DFT results

[HSE06 ΔSCF on r2SCAN+rVV10 geometries] bare, unpassivated (001) surface of the monoclinic polymorph of HfO2, surface Hf atom (bonded to 5 O, and to P of the adsorbate; 0.9 Å below the adsorbate-free surface's top heavy atom) beside intact adsorbed PH3, adsorbed at an areal density of 0.95/nm² (remark: its lab check passed, but had no case like this; the surface is metastable, as it has a lower form; its calibration, in a metal, may not carry over; less sure for a transition metal in a compound): BE(Hf 4f7/2) relative to E_vac of the surface prior to adsorption (single-line experimental calibration) = 22.05 eV